DFT results

| crystal | theory | remark | result |
|---|---|---|---|
| Cr/a-Al2O3 interface | r2SCAN | a learned potential made the glass | work function of the parted electrode 3.96 eV; unrelaxed work of separation 2.81 J/m² |
| PbF2 (110)/CuGaTe2 (110) interface | r2SCAN+rVV10 | - | work of separation 0.590 J/m²; shortest distance across 1.89 Å; interface dipole -1.08 eV |
| P-1 Bi4O7(100) on R3m GeTe(11-20) | r2SCAN+rVV10 | - | work of separation 1.59 J/m²; shortest distance across 1.74 Å; interface dipole 0.967 eV |
| Cmcm Hf3AlN(001) on P63/mcm Hf5Ge3(10-10) | r2SCAN+rVV10 | - | work of separation 3.22 J/m²; shortest distance across 2.66 Å; contact potential 0.188 eV |